DFT results

## TiReS2Se2, 2D slab
LDA+SOC results
remark: doubtful
E_vac − E_F: 5.83 eV

## HfSn2Te3S2Se, 2D slab, +1% in-plane biaxial strain
PBE results
E_vac − E_F: 5.53 eV

## VSSe, sheet
PBE results
remark: doubtful
E_vac − E_F: 5.75 eV

## ordered Ta0.5Nb0.5S2, 2D slab
PBEsol results
E_vac − E_F: 6.05 eV